First-principles data

Compound  Case  Theory  Remark  Average Bader charge per cation in cation layer 7 from the P+ surface [e]  Average Bader charge per cation in cation layer 8 from the P+ surface [e]
a free-standing (101) film of 8 cation layers cut from polar orthorhombic (Pmn21) HfO2  indexed on a 3.4 × 5.1 × 3.8 Å cell, bare, faces named by its polarization as cut  r²SCAN+rVV10  not checked against measurements; the film left that phase as it relaxed, and what it became depends on the search  2.64  2.59
polar o-phase (Pca21) ZrO2 (011) film with 8 layers of metal ions and vacuum on both sides  polar axis c, with 1 × (OH⁻ added on the positive face and H⁺ added on the negative face) per 38 Å² cell  r²SCAN+rVV10  not checked against measurements  2.69  2.62